| crystal | system | functional | remark | normal kinetic energy of the F atom at 42.93 fs [eV] | normal kinetic energy of the F atom at 49.37 fs [eV] | normal kinetic energy of the F atom at 57.42 fs [eV] | normal kinetic energy of the F atom at 65.81 fs [eV] | normal kinetic energy of the F atom at 74.47 fs [eV] |
|---|---|---|---|---|---|---|---|---|
| aminated monoclinic HfO2(001), with 3.8 bridging NH2 and 3.8 bridging OH per nm², then modified (added HF: 0.9 per nm²) | recoil ejection of F from the surface, T = 0 K, cell area A = 1.06 nm², E_recoil = 10.18 eV, outward and ⊥ surface, F bound to 2 substrate Hf atoms, height −1.60 Å relative to the topmost atom, single trajectory | r2SCAN molecular dynamics | the fragment may still share charge with the slab where its flight was stopped | 4.80 | 4.40 | 3.98 | 3.64 | 3.42 |